monoclinic NaTaO2(001) surface (P2_1/m) by r2SCAN → γ_surf 0.98 J/m^2